Calculated properties

According to HISS, orthorhombic BaCaZnBiAs in Cmc21 (remark: doubtful: the cell and its end members may not have kept one structure) has an enthalpy of mixing ΔH_mix from the Cmc21 end members BaCaZnBi2 and BaCaZnAs2 of 27.36 meV/atom.